Cr3RhN in Pm-3m, #221 was studied in r²SCAN, where its ΔEf equals -0.34 eV per atom.
SrInBi2 in P4/mmm was studied in r²SCAN+rVV10, where its ΔEf equals -0.52 eV per atom.
Zn2Zr3O8 in P4332, #212 was studied in HSE, where its ΔEf equals -2.90 eV per atom.
Nd3N2SeBr in Pnma, #62 was studied in r²SCAN+D4, where its ΔEf equals -1.86 eV per atom.